| compound | space group | theory | ΔH_f [eV/atom] |
|---|---|---|---|
| cubic IrHf2 | Fd-3m, cubic | DFT-r2SCAN | -0.77 |
| Mn3CoB4 | Amm2 | DFT-r2SCAN | -0.39 |